{"formula": "manganese cobalt gallium carbide Mn₂Co₄Ga₂C", "sg": "I4/mmm, no. 139", "case": "(1 0 1) facet, 4.2 Å thin film", "xc": "PBEsol", "work function [eV]": 4.87}